DFT results

Formula	Space group	Method	Result
CoNi8 intermetallic	I4/mmm	EAM (force field)	volume per atom 11 Å³/atom
LiSiNO	R3m	DFT-LDA	theoretical minimum vertical band gap 4.599 eV
Cu6SnTeSe4S4	Imm2	r2SCAN meta-GGA	calculated density 5.302 g cm⁻³; ⟨dNN⟩ 2.341 Å; unit cell dimension a 7.758 Å; unit cell dimension b 7.856 Å; c-axis lattice parameter 11.01 Å; mean distance between the tellurium site and the 10 closest atoms 2.764 Å
Li2AlH5	P4/mmm	PBEsol+D3(BJ)	volume per atom 9 Å³/atom